| formula | symmetry | functional | magnetization M [μ_B/atom] |
|---|---|---|---|
| La₂GeS | I4₁/amd | r2SCAN | 0.00 |
| ScGe | Cmcm | r2SCAN | 0.00 |
| YCoSn | P-62m | r2SCAN | 0.00 |
| Mg₁₉CoO₂₀ | P4/mmm | r²SCAN+U | 0.00 |
| ZnBeP₂ON₄ | Cmc2₁ | r2SCAN | 0.00 |
| BaSrHgGe | Imma | r2SCAN | 0.00 |
| NaOCN | R3m | rev-vdW-DF2 | 0.00 |
| Ra₂YBiO₆ | Fm3̄m | r2SCAN | 0.00 |
| Sc2N | R-3m | r2SCAN | 0.00 |
| Pd₅BH₄ | C2/m | r2SCAN | 0.00 |
| PoO₂ | Pbca | r2SCAN | 0.00 |
| Tl₂Mg₂O₅ | P6₃/mmc | r2SCAN | 0.00 |
| Na₂Li₂B₂O₅ | Cmcm | r2SCAN | 0.00 |
| BaCeN₂ | R3̄m | r2SCAN | 0.00 |
| ZrOSe | P2₁3 | r2SCAN | 0.00 |
| Li₄Al₃NbO₈ | P6₃/mmc | r2SCAN | 0.00 |
| CaMg₄SnBi₂ | R3̄m | HSE06 | 0.00 |
| Be₃P₂ | R32 | r²SCAN+rVV10 | 0.00 |
| MgMnPt | P4/nmm | r2SCAN | 0.00 |
| Cu₃Ti₂Ta₂O₁₂ | Pn3̄ | r²SCANh | 0.00 |
| AgInSiSe₄ | I4̄ | r²SCAN+rVV10 | 0.00 |
| Cs4Sr4(AsO3)3(BO3) | R3 | r2SCAN | 0.00 |
| Li₂ZnZrSb₈O₁₆ | C222 | r²SCAN+rVV10 | 0.00 |
| CsCo₂As₂ | Amm2 | r2SCAN | 0.00 |